Calculated properties

SbTe2F6 in P-1; HSE06+D3; computed band gap: 1.24 eV
Ti6O in P-31m; r²SCAN; density: 4.72 g/cm³; energy above competing phases: 12 meV/atom; cohesive energy: 5.28 eV/atom; states at Fermi level: 0.62 per eV per atom
Ge5Se4S in C2/m; r²SCAN; bulk modulus: 63 GPa
K4Hf5O12 in P-3m1; DD-RSH-CAM; computed band gap by DD-RSH-CAM: 6.08 eV
ThCo2Ni3 in Cmmm, (221) slab; r²SCAN; surface energy: 2.05 J/m2
BaGeTeO6 in P-6c2, (10-12) slab; r2SCAN+rVV10 (remark: may be polar); surface energy: 1.05 J/m2
BaGeSi3O9 in P-6c2, (11-20) surface, against: GaN; r2SCAN+rVV10; semilocal ionisation energy: 8.49 eV; semilocal electron affinity: 3.69 eV
Na2TiP2 in Ibam, (010) slab, atoms: as cut, against: CdTe; band alignment (HSE06, as a correction to r2SCAN+rVV10); barrier for electrons from CdTe by HSE06: 1.73 eV; barrier for holes from CdTe by HSE06: -2.41 eV; limiting barrier from CdTe by HSE06: -2.41 eV